DFT results

## sublimation 1/2 Al2(dmae)2(Me)4(s) → AlC6H16NO(g), molecular crystal, space group Pccn, 4 formula units per primitive cell, hypothetical packing copied from the In analogue
PBE0-D4//rev-vdW-DF2 results
remark: the same calculation in rev-vdW-DF2 missed its lab check on differences between like compounds
vibrationless sublimation energy Δ_subE at 0 K: 126.1 kJ mol⁻¹
latent heat of sublimation at 298 K: 120.2 kJ mol⁻¹

## solid Pb(C9H10NS2)2 (C9H10NS2 has SMILES CN(Cc1ccccc1)C(=S)[S-]), molecular crystal, space group P2/c, 2 formula units per primitive cell
r²SCAN+rVV10//rev-vdW-DF2 results
remark: the same calculation in rev-vdW-DF2 missed its lab check on differences between like compounds
vibrationless sublimation energy Δ_subE at 0 K: 216.8 kJ mol⁻¹
approximate solid-to-gas enthalpy change at 298 K (static energy change − 2RT): 211.8 kJ mol⁻¹

## solid Ti(hmds)2Cl2, molecular crystal, space group P212121, 4 formula units per primitive cell
rev-vdW-DF2 results
remark: this method missed its lab check on differences between like compounds; this functional's sublimation energies depend on the pseudopotentials
vibrationless sublimation energy Δ_subE at 0 K: 121.5 kJ mol⁻¹
approximate solid-to-gas enthalpy change at 298 K (static energy change − 2RT): 116.5 kJ mol⁻¹
rigid-molecule static sublimation energy (in-crystal molecular geometry): 127.8 kJ mol⁻¹
molecular relaxation energy (gas-phase minimum minus isolated molecule at its crystal geometry): -6.3 kJ mol⁻¹

## sublimation 1/2 Ga2(NHtBu)2H4(s) → GaC4H12N(g), molecular crystal, space group Pccn, 4 formula units per primitive cell
r²SCAN-D4//rev-vdW-DF2 results
remark: the same calculation in rev-vdW-DF2 missed its lab check on differences between like compounds
vibrationless sublimation energy Δ_subE at 0 K: 146.0 kJ mol⁻¹
approximate solid-to-gas enthalpy change at 298 K (static energy change − 2RT): 141.0 kJ mol⁻¹

## sublimation 1/2 Cu2(C7H12N3)2(s) → CuC7H12N3(g) (C7H12N3 has SMILES C1CN=C2[N-]CCCN2C1), molecular solid, space group: P21/c, formula units per primitive cell: 2
rev-vdW-DF2 results
remark: this method missed its lab check on differences between like compounds; this functional's sublimation energies depend on the pseudopotentials
vibrationless sublimation energy Δ_subE at 0 K: 308.1 kJ mol⁻¹
latent heat of sublimation at 298 K: 301.7 kJ mol⁻¹

## the sublimation Al2(NEt2)2(tBu)2Cl2(s) → Al2(NEt2)2(tBu)2Cl2(g), molecular crystal, space group P-1, 1 formula unit per primitive cell, hypothetical packing copied from the Ga analogue
r²SCAN+rVV10//rev-vdW-DF2 results
remark: the same calculation in rev-vdW-DF2 missed its lab check on differences between like compounds
vibrationless sublimation energy Δ_subE at 0 K: 140.8 kJ mol⁻¹
latent heat of sublimation at 298 K: 137.9 kJ mol⁻¹

## sublimation Ti2(OiPr)4Cl4(s) → Ti2(OiPr)4Cl4(g), molecular solid, space group: P21/c, formula units per primitive cell: 2
rev-vdW-DF2 results
remark: this method missed its lab check on differences between like compounds; this functional's sublimation energies depend on the pseudopotentials
vibrationless sublimation energy Δ_subE at 0 K: 140.8 kJ mol⁻¹
latent heat of sublimation at 298 K: 136.8 kJ mol⁻¹
rigid-molecule static sublimation energy (in-crystal molecular geometry): 143.8 kJ mol⁻¹
molecular relaxation energy (gas-phase minimum minus isolated molecule at its crystal geometry): -3.0 kJ mol⁻¹

## sublimation 1/4 Zn4(OCH2tBu)4(Et)4(s) → ZnC7H16O(g), molecular solid, space group: P42/n, formula units per primitive cell: 2
r²SCAN+rVV10//rev-vdW-DF2 results
remark: the same calculation in rev-vdW-DF2 missed its lab check on differences between like compounds
vibrationless sublimation energy Δ_subE at 0 K: 171.3 kJ mol⁻¹
latent heat of sublimation at 298 K: 166.7 kJ mol⁻¹

## solid Co(acac)(tfac)2, molecular crystal, space group P212121, 4 formula units per primitive cell
rev-vdW-DF2 results
remark: this method missed its lab check on differences between like compounds; this functional's sublimation energies depend on the pseudopotentials
vibrationless sublimation energy Δ_subE at 0 K: 132.1 kJ mol⁻¹
approximate solid-to-gas enthalpy change at 298 K (static energy change − 2RT): 127.2 kJ mol⁻¹
rigid-molecule static sublimation energy (in-crystal molecular geometry): 138.6 kJ mol⁻¹
molecular relaxation energy (gas-phase minimum minus isolated molecule at its crystal geometry): -6.5 kJ mol⁻¹

## sublimation 1/2 Ru2(C5H4Me)2(CO)4(s) → RuC8H7O2(g), molecular solid, space group: P21/c, formula units per primitive cell: 2
PBE0-D4//rev-vdW-DF2 results
remark: the same calculation in rev-vdW-DF2 missed its lab check on differences between like compounds
vibrationless sublimation energy Δ_subE at 0 K: 174.7 kJ mol⁻¹
approximate solid-to-gas enthalpy change at 298 K (static energy change − 2RT): 169.8 kJ mol⁻¹

## sublimation 1/2 Cu2(iPr-guan)2(s) → CuC9H20N3(g), molecular solid, SG C2221, 2 f.u./primitive cell
r²SCAN+rVV10//rev-vdW-DF2 results
remark: the same calculation in rev-vdW-DF2 missed its lab check on differences between like compounds
vibrationless sublimation energy Δ_subE at 0 K: 311.2 kJ mol⁻¹
latent heat of sublimation at 298 K: 304.5 kJ mol⁻¹

## solid C2H4Cl6Si2 (SMILES Cl[Si](Cl)(Cl)CC[Si](Cl)(Cl)Cl), molecular solid, space group: P21/c, formula units per primitive cell: 2
r²SCAN-D4//rev-vdW-DF2 results
remark: the same calculation in rev-vdW-DF2 missed its lab check on differences between like compounds
vibrationless sublimation energy Δ_subE at 0 K: 77.9 kJ mol⁻¹
latent heat of sublimation at 298 K: 73.5 kJ mol⁻¹
dispersion component (D4) of the static energy of sublimation: 53.2 kJ mol⁻¹

## solid Mo(C6H9N2O)2O2 (C6H9N2O has SMILES CC(C)([O-])n1cccn1), molecular crystal, space group Cc, 2 formula units per primitive cell
r²SCAN-D4//rev-vdW-DF2 results
remark: the same calculation in rev-vdW-DF2 missed its lab check on differences between like compounds
vibrationless sublimation energy Δ_subE at 0 K: 147.6 kJ mol⁻¹
approximate solid-to-gas enthalpy change at 298 K (static energy change − 2RT): 142.7 kJ mol⁻¹
dispersion component (D4) of the static energy of sublimation: 71.3 kJ mol⁻¹

## sublimation 1/2 Zr2(thd)2(OiPr)6(s) → ZrC20H40O5(g), molecular crystal, space group P-1, 1 formula unit per primitive cell, an ordered model of a disordered crystal
PBE0-D4//rev-vdW-DF2 results
remark: the same calculation in rev-vdW-DF2 missed its lab check on differences between like compounds
vibrationless sublimation energy Δ_subE at 0 K: 163.4 kJ mol⁻¹
latent heat of sublimation at 298 K: 159.2 kJ mol⁻¹

## crystalline V(C5H5)2, molecular solid, space group: P21/c, formula units per primitive cell: 2
PBE0-D4//rev-vdW-DF2 results
remark: the same calculation in rev-vdW-DF2 missed its lab check on differences between like compounds
vibrationless sublimation energy Δ_subE at 0 K: 74.3 kJ mol⁻¹
latent heat of sublimation at 298 K: 68.4 kJ mol⁻¹
dispersion component (D4) of the static energy of sublimation: 77.6 kJ mol⁻¹

## solid Hf(acac)3(OiPr), molecular crystal, space group Pna21, 4 formula units per primitive cell, hypothetical packing copied from the Zr analogue
PBE0-D4//rev-vdW-DF2 results
remark: the same calculation in rev-vdW-DF2 missed its lab check on differences between like compounds
vibrationless sublimation energy Δ_subE at 0 K: 128.4 kJ mol⁻¹
approximate solid-to-gas enthalpy change at 298 K (static energy change − 2RT): 123.4 kJ mol⁻¹
dispersion component (D4) of the static energy of sublimation: 148.5 kJ mol⁻¹